1. glassy InGaZnO4, O atom (neighbours Zn at 1.91 Å (which has 4 O), In at 2.09 Å (5 O), In at 2.18 Å (6 O), In at 2.27 Å (6 O)), melt-quench model no. 4, without defects: HSE06 ΔSCF on r2SCAN geometries (remark: not checked against measurements; a learned potential made the glass) O 1s XPS binding energy shift vs. the mean over O atoms in the defect-free film 0.20 eV
2. Si(001)/nitrided SiO2/HfO2 stack, O atom (bonded to 1 Si at 1.62 Å and 1 Hf at 1.97 Å with an angle of 129°; 1.0 Å into the amorphous HfO2 from the SiO2/HfO2 interface nearest the channel's lower face) in a stack: PBEsol ΔSCF on HSE06 geometries (remark: atoms' shifts narrowly missed their lab check; one small model of the interface; a final state kept from drawing electrons into an empty level; includes this model's interface dipole) ΔBE(O 1s) vs. the interior mean of the a-SiO2 on the channel's top surface -0.75 eV, initial-state contribution to the O 1s core-level shift relative to the mean line position inside the amorphous SiO2 on the upper face of the channel -0.26 eV, screening term in ΔEB(O 1s), with zero at the interior mean of the a-SiO2 film on the top surface of the channel -0.49 eV
3. amorphous In-Ga-Zn-O (In:Ga:Zn = 1:3:6), O atom (neighbours Zn at 1.91 Å (which has 3 O), Zn at 1.96 Å (5 O), In at 2.08 Å (4 O); 2.77 Å from the defect) at an O vacancy (charge 0; the missing O was bonded to 1 In, 1 Ga and 2 Zn; nearest metals Ga at 1.7 Å, Zn at 1.7 Å, Zn at 1.9 Å, In at 2.8 Å and Ga at 3.5 Å): LAK ΔSCF on r2SCAN geometries (remark: not checked against measurements; a learned potential made the glass) O 1s XPS binding energy shift vs. the mean over O atoms in the defect-free film -0.74 eV
4. ZnO, Ag at the Zn position (Ag_{Zn}), charge -1, atom: O with 3 Zn at 1.91 to 1.92 Å and 1 Ag at 2.30 Å, 2.3 Å from the defect: r2SCAN ΔSCF (remark: such values missed their lab check) change in oxygen 1s binding energy from its perfect-crystal value -1.06 eV, initial-state component of the oxygen 1s XPS chemical shift, referenced to the defect-free host -0.97 eV, final-state contribution to the O 1s core-level shift relative to the perfect crystal -0.09 eV
5. amorphous In-Ga-Zn-O (In:Ga:Zn = 5:1:3), O atom (neighbours Ga at 1.82 Å (which has 4 O), In at 2.08 Å (5 O), In at 2.18 Å (6 O)), melt-quench model no. 3, without defects: HSE06 ΔSCF on r2SCAN geometries (remark: not checked against measurements; a learned potential made the glass) O 1s XPS binding energy shift vs. the mean over O atoms in the defect-free film -0.01 eV
6. corundum (Al2O3), Ge at the Al position adjacent to an O self-interstitial (Ge_{Al}–O_{i}), charge -3, atom: O with 4 Al at 1.88 to 1.92 Å and 4 O at 2.12 to 2.44 Å, part of the defect: HSE06 ΔSCF on r2SCAN geometries (remark: such values missed their lab check) change in oxygen 1s binding energy from its perfect-crystal value -2.47 eV
7. amorphous HfO2 with 6.7 OH per nm², O atom (in ClOS; bonded to S, and to Hf of the surface) of reacted SOCl2 (split into ClO2S (with O from the slab, on Hf) and Cl (on Hf)), coverage 0.84 per nm²: r2SCAN ΔSCF on r2SCAN+rVV10 geometries (remark: not checked against measurements; one small patch, and a learned potential made the glass; other products may be lower) O 1s core-electron binding energy shift (ΔCEBE) relative to O bound to S in an isolated SOCl2 molecule -2.75 eV, O 1s BE shift, initial-state part (reference: O bonded to S in gas-phase SOCl2) -1.44 eV, O 1s final-state shift (screening part only) vs. S-bonded O in SOCl2(g) -1.31 eV
8. gallium zinc oxide (amorphous, 5 Ga per 1 Zn), O atom (of those within 4 Å) whose 1s level changes most at an O vacancy holding one H (charge +1): HSE06 ΔSCF on r2SCAN geometries (remark: not checked against measurements; a learned potential made the glass; without the cell's charged background, about 0.2 eV higher per unit of positive charge; some sites include a lasting rearrangement of the glass) mean O 1s binding energy of 6 sites minus that of all O atoms in the defect-free film 0.02 eV, lowest O 1s core-level shift among 6 sites, relative to the mean O 1s binding energy of the defect-free film -0.82 eV, maximum ΔEB(O 1s) over 6 sites, referenced to the mean for O in the defect-free film 1.12 eV